According to r²SCAN, Hg substituting for Ga in UCoGa (space group P-62m) (11.1% Hg) (remark: doubtful) has a density of states within about 0.4 eV of the Fermi level of 0.960 states/eV per atom, a spin polarisation near the Fermi level of 37.87 %, a net spin moment of the cell of 15.04 μB and a largest spin moment on one atom of 1.905 μB.